First-principles data

We ran r²SCAN on β-barium fluorozirconate and found that its E_form is -4.18 eV/atom. We ran r²SCAN+U on tetragonal Na2Ac2V3O10 (space group I4/mmm, No. 139) and found that its E_form is -2.89 eV/atom. We ran PBE on Ti3Ta5Ru8 (space group Pm-3m) and found that its E_form is -0.47 eV/atom. We ran r²SCAN on TaCoGa8 (space group Pm-3m) and found that its E_form is -0.12 eV/atom. When monoclinic Co2AsO6 (space group C2/m, No. 12) is calculated with r²SCAN, the E_form is -1.19 eV/atom. When hexagonal beryllium (Be) (space group P6_3/mmc, No. 194) (without spin polarization) is calculated with PBE, the E_form is 0.03 eV/atom. We ran r²SCAN+rVV10 on monoclinic MnBr2·2H2O (space group C2/m, No. 12) and found that its E_form is -1.13 eV/atom. When LiTa4C5 (space group I4/m) is calculated with r²SCAN, the E_form is -0.48 eV/atom.